Computed values

[r2SCAN on HSE06 geometries] diamond (carbon), O-B pair (O_C–B_C), charge 0, spin 1/2, about Cs symmetry, nucleus: C with 4 C at 1.53 to 1.54 Å, 3.71 Å from the atom with the most spin, mean of 2 alike (remark: in a test radical the isotropic part was over 25% off the all-electron value): isotropic ¹³C hyperfine coupling constant = 12.5 MHz, dipolar part of the ¹³C hyperfine interaction, (A∥ − A_iso)/2 = 1.47 MHz
[DD-PBE0 on HSE06 geometries] 3C-SiC (space group F-43m), B on Si's site next to a vacancy of Si, 3C polytype, charge -1, spin 1, about Cs symmetry, nucleus: C with 1 B at 1.79 Å and 3 Si at 1.88 Å, 6.25 Å from the atom with the most spin (remark: the ground state is unsure; may be spin-contaminated): isotropic ¹³C hyperfine coupling constant = -14.4 MHz, dipolar part of the ¹³C hyperfine interaction, (A∥ − A_iso)/2 = -1.36 MHz, net spin within the atom's Voronoi cell = -0.031 electrons